Calculated properties

formula & symmetry & theory & result \\
\hline
VOs & #221 & r2SCAN with spin–orbit coupling & spin magnetisation 0.31 T \\
Li4RaP2 & #166 & r2SCAN & nearest neighbours (Li–P) 2.54 Å; nearest neighbours (Ra–P) 3.46 Å \\
Ag6ZnF12 & #148 & r2SCAN & field gradient Vzz (Ag) -9.62 ×10²¹ V/m²; field gradient's asymmetry (Ag) 0.60; field gradient Vzz (Zn) 0.79 ×10²¹ V/m²; field gradient's asymmetry (Zn) 0.00; quadrupole coupling size (Zn) 2.32 MHz; highest NQR line (Zn) 0.696 MHz \\
C13H16N6O & P-1 & r2SCAN+rVV10 & electron effective mass 5.50 electron masses \\
MoNiRh & Imm2 & r2SCAN & colour CIELAB (L*) 84; colour CIELAB (a*) 1; colour CIELAB (b*) -1; colour CIELAB (C*) 2 \\
SrIn2Sn3 & #15 & r2SCAN & electrons per atom (filled shells, Sn 5p) 2.6; band centre from the Fermi level (filled shells, Sn 5p) -2.70 eV \\
Ca2Pt3Au4 & #69 & r2SCAN & states at Fermi level with spin-orbit coupling 0.31 per eV per atom \\
SbOCl & #14 & r2SCAN & electron density of states mass 3.5 m_e; effective density of conduction states at 300 K 1.6e+20 per cm³; distance to the next conduction band 0.00 eV; hole mass 3.0 m_e; hole density of states mass 4.1 m_e; effective density of valence states at 300 K 2.1e+20 per cm³ \\
Ba2IrSbN & #123 & r2SCAN+rVV10 & elastic constant (C11) 96.3 GPa; elastic constant (C12) 28.6 GPa; elastic constant (C13) 24.6 GPa; elastic constant (C33) 337 GPa; elastic constant (C44) 21.6 GPa; elastic constant (C66) 22.5 GPa \\
SrMgRh2Ga2 & #164 & r2SCAN & quadrupole coupling size (Mg) 7.92 MHz; highest NQR line (Mg) 2.38 MHz; field gradient Vzz (Rh) -1.83 ×10²¹ V/m²; field gradient's asymmetry (Rh) 0.00; field gradient Vzz (Ga) 3.29 ×10²¹ V/m²; field gradient's asymmetry (Ga) 0.00 \\
Hg3MnO2F6 & #164 & r2SCAN+U+rVV10 & Neel temperature 2.3 K; mean field temperature 3.1 K; Curie Weiss temperature -3.0 K; magnon bandwidth 0.54 meV; fastest magnon speed 0.38 km/s; slowest magnon speed 0.26 km/s \\
Tl5PaTe5 & #12 & r2SCAN+rVV10 & electrons per atom (filled shells, Tl 6s) 1.9; band centre from the valence band top (filled shells, Tl 6s) -4.91 eV; electrons per atom (filled shells, Tl 6p) 1.1; electrons per atom (filled shells, Pa 6d) 2.8; electrons per atom (filled shells, Pa 5f) 1.7; band centre from the valence band top (filled shells, Pa 5f) -0.97 eV \\